DFT results

Within GGA-PBEsol, Br1 Cl1 Cr1 F1 In1 (space group Pmm2) (superlattice with 2/2 periodicity) is found to have a volume of 21 Å³ per atom.
Al3 Ir1 Rh2 (space group P4/mmm) was studied in r2SCAN-L (remark: doubtful: it includes the strain energy of another functional's geometry), where its formation energy equals -1.0 eV per atom.
Zn2C (space group Fm-3m) was studied in mBJ, where its median energy of the optical transitions equals 4.684 eV.
Within PET-OMat-S (machine-learned potential), Ge5 Pb2 Si5 (space group P-1) (superlattice with 2/2 periodicity) is found to have a bulk modulus of 56 GPa.
Within TM, Ge1 S2 Sc3 (space group Immm) (remark: doubtful: it includes the strain energy of another functional's geometry) is found to have a formation energy of -1.7 eV per atom.
Within GGA-PBEsol, Br2 I1 La1 (space group P21/m) (remark: doubtful) is found to have an electron effective mass of 2.98 electron masses.
N1 Zr3 (space group R-3c) was studied in GGA-PBEsol, where its volume equals 18 Å³ per atom.
Pt1 Zn3 (space group I4/mmm) was studied in vdW-DF3-opt2, where its volume equals 14 Å³ per atom.
In3 Ni4 Sn3 (space group P2/m) (superlattice with 1/1 periodicity) was studied in BLYP, where its density of states within about 0.4 eV of the Fermi level equals 0.414 states/eV per atom.
Within PET-OMAD-S (machine-learned potential), Al1 Ga1 Ta6 (space group C2/m) (superlattice with 2/2 periodicity) is found to have a shear modulus (Hill average) of 70.28 GPa, a Young's modulus (Hill average) of 186.1 GPa, a Poisson's ratio (Hill average) of 0.324, a longitudinal speed of sound in a polycrystal of 4.318 km/s, a transverse speed of sound in a polycrystal of 2.204 km/s and an elastic Debye temperature of 286.1 K.
Ag1 Au8 Pd1 Sr2 (space group P-6m2) (superlattice with 1/1 periodicity) was studied in GGA-PBEsol, where its volume equals 20 Å³ per atom.
Fe2 Pt2 Rh1 Ru1 (space group P4mm) (superlattice with 1/1 periodicity) was studied in r²SCAN (remark: not the ground state; doubtful), where its formation energy equals -0.1 eV per atom.